(-111)-oriented monoclinic HfO2 with a hydroxylated surface holding 2.3 terminal OH, 2.3 bridged OH and 2.3 H2O per square nanometre, O atom (in C9H21O3Ti; bonded to C and Ti; one of 2 alike) of the adsorbed product of the step O-H* + Ti(OiPr)4 → O-Ti(OiPr)3* + iPrOH, areal coverage of 0.76 per square nanometer / HSE06 ΔSCF on r2SCAN+rVV10 geometries (remark: its lab check passed, but had no case like this; the product may have lower forms) / O 1s BE (vs. E_vac of the adsorbate-free surface, one-point calibration to experiment): 535.75 eV / oxygen 1s core-electron binding energy shift (ΔCEBE) from the same level in the substrate: 1.03 eV